DFT results

Crystal & Symmetry & Method & Result \\
\hline
SnZrGe2O7 & C2 & GGA-PBEsol & mean electronic relative permittivity 4.622; long-wavelength refractive index (mean over directions) 2.150 \\
Cs2K2SSe & R3m & r²SCAN & mean electronic relative permittivity 3.158; long-wavelength refractive index (mean over directions) 1.777; birefringence (extraordinary less ordinary index) 0.000 \\